pristine NiAl (110) facet, W atom (bonded to 6 Cl, and to 2 Ni and 2 Al of the surface) of intact adsorbed WCl6, adsorbed at an areal density of 1.08/nm²
functional: PBEsol ΔSCF on r2SCAN+rVV10 geometries
remark: not checked against measurements; partly dissociated, with a bond stretched by over 18%; may be in another magnetic state; at best metastable, as a reacted form is lower; less sure for a transition metal in a compound
W 4f7/2 BE shift from W with 6 bonded Cl neighbors in WCl6 vapor (WF of the adsorbate-free surface added): -5.22 eV

(101) surface of α-cristobalite SiO2 with a single-silanol density of 4.9 nm⁻², W atom (in C2H5Cl3W; bonded to C and 3 Cl, and to O of the surface) of the adsorbed product of the step O-WCl4* + BEt3 → O-WEtCl3* + BEt2Cl (earlier: WCl5 binds at O-H and loses Cl as HCl), adsorbed at an areal density of 0.61/nm²
functional: HSE06 ΔSCF on r2SCAN+rVV10 geometries
remark: not checked against measurements; the product may have lower forms; about the mean of a spin-split line; less sure for a transition metal in a compound
W 4f7/2 BE shift from W with 6 bonded F neighbors in WF6 vapor: -5.43 eV

adsorbate-free W (110) facet, surface W atom (bonded to 10 W, and to 2 C and Ru of the adsorbate; 0.1 Å above the adsorbate-free surface's top heavy atom) beside intact adsorbed RuCp2, adsorbed at an areal density of 0.88/nm²
functional: PBEsol ΔSCF on r2SCAN+rVV10 geometries
remark: its lab check passed, but had no case like this; partly dissociated, with a bond stretched by over 18%
W 4f7/2 relative binding energy (substrate line set to zero): -0.01 eV

clean amorphous Al2O3 surface, W atom (in F5W; bonded to 5 F, and to 2 O of the surface) of reacted WF6 (split into F5W (on Al and O) and F (on Al)), adsorbed at an areal density of 0.90/nm²
functional: PBEsol ΔSCF on r2SCAN+rVV10 geometries
remark: not checked against measurements; one small patch, and a learned potential made the glass; other products may be lower; less sure, as electrons probably drifted into a level that the hole pulls down; less sure for a transition metal in a compound
W 4f7/2 BE shift from W with 6 bonded F neighbors in WF6 vapor: -2.64 eV

Ru(0001) surface with a 1/4 ML p(2×2) oxygen adlayer in hcp hollow sites, W atom (bonded to 5 Cl, and to O of the surface) of intact adsorbed WCl5, adsorbed at an areal density of 0.99/nm²
functional: r2SCAN ΔSCF on r2SCAN+rVV10 geometries
remark: not checked against measurements; about the mean of a spin-split line; less sure for a transition metal in a compound
W 4f7/2 BE shift from W with 6 bonded F neighbors in WF6 vapor (WF of the adsorbate-free surface added): -8.43 eV
W 4f7/2 binding-energy shift excluding final-state relaxation, with the pre-adsorption surface work function added (reference: W bonded to 6 F in gas-phase WF6): -3.73 eV
final-state (FS) term of the W 4f7/2 CLS (ref. W bound to 6 F in WF6 gas, adsorbate-free surface WF added): -4.70 eV

pristine Si0.5Ge0.5(100) with buckled dimers in a p(2×2) arrangement, W atom (in F5W; bonded to 5 F, and to 2 Ge of the surface) of reacted WF6 (split into F5W (on Ge and Si) and F (on Si)), adsorbed at an areal density of 0.82/nm²
functional: r2SCAN ΔSCF on r2SCAN+rVV10 geometries
remark: not checked against measurements; one random arrangement of the alloy; other products may be lower; less sure, as electrons probably drifted into a level that the hole pulls down; less sure for a transition metal in a compound
W 4f7/2 BE shift from W with 6 bonded F neighbors in WF6 vapor: -6.24 eV
W 4f7/2 core-level shift minus its initial-state part, relative to W bonded to 6 F in gas-phase WF6: -4.22 eV

adsorbate-free Mo (110) facet, W atom (bonded to 4 N, and to Mo of the surface) of intact adsorbed W(NtBu)2(NMe2)2, adsorbed at an areal density of 0.65/nm²
functional: PBEsol ΔSCF on r2SCAN+rVV10 geometries
remark: not checked against measurements; partly dissociated, with a bond stretched by over 18%; at best metastable, as a reacted form is lower; less sure for a transition metal in a compound
core-level W 4f7/2 binding-energy shift (relative to W bonded to 4 N in gaseous W(NtBu)2(NMe2)2, after adding the adsorbate-free surface's work function): -1.28 eV